Simulation summary

r²SCAN+rVV10 predicts that thallium silver gallium chloride (TlAgGa2Cl8) (R-3) has an electron band mass of 0.82 mₑ.

HSE06 gives Cl7Mo3S (Cm) a maximum absolute local magnetic moment on Mo (atomic-sphere integration) of 2.06 μB.

r²SCAN+rVV10 gives AlLiPo2 (I-42d) an electric field gradient Vzz at Li of 0.05 ×10²¹ V/m², an EFG asymmetry parameter η at the Li site of 0.00, a Li quadrupolar coupling constant CQ (absolute value) of 0.049 MHz, a maximum lithium nuclear quadrupole resonance (NQR) frequency of 0.024 MHz, an electric field gradient Vzz at Al of 0.193 ×10²¹ V/m² and an EFG asymmetry parameter η at the Al site of 0.00.

r²SCAN+rVV10 predicts that F3NbO (P-1) has a formation energy of -3.22 eV per atom.

r2SCAN gives lithium bismuth magnesium oxide (LiBiMgO4) (Imma) a Bi quadrupolar coupling constant CQ (absolute value) of 428 MHz, a maximum bismuth nuclear quadrupole resonance (NQR) frequency of 69.7 MHz, an electric field gradient Vzz at Mg of 0.85 ×10²¹ V/m², an EFG asymmetry parameter η at the Mg site of 0.55, a Mg quadrupolar coupling constant CQ (absolute value) of 4.08 MHz and a maximum magnesium nuclear quadrupole resonance (NQR) frequency of 1.16 MHz.

r2SCAN predicts that Pb2PuO5 (C2/m) has an average volume per atom of 16.9 Å^3/atom.

r2SCAN gives lithium silver fluoride (Li2AgF4) (C2/c) a magnetic moment per atom of 0.00 μB/atom.

r2SCAN predicts that Y5Pt6 intermetallic (Cmmm) has a real relative permittivity (n² − k²) at 633 nm of 6.7 and an imaginary part of the dielectric constant at a wavelength of 633 nm of 14.

r²SCAN+rVV10 gives (H3O)Cl·5H2O (Pbcm) an average O Bader charge of -1.25 e, an average H Bader charge of 0.63 e and an average Cl Bader charge of -0.75 e.

r2SCAN gives Hf5Al intermetallic (Cmmm) a colour parameter L* of 79, a CIELAB red-green coordinate a* of 4, a color parameter b* of 4 and a C*ab of 5.

r2SCAN predicts that sodium silver fluoride (NaAg2F4) (I41/amd) has a shortest Ag–F distance of 2.23 Å and a shortest Na–F distance of 2.23 Å.

r²SCAN+U gives As2Co3O8 (P21/c) a conduction-band effective mass at 2° from the c axis of 0.42 mₑ and a me* perpendicular to that axis of 0.39 mₑ.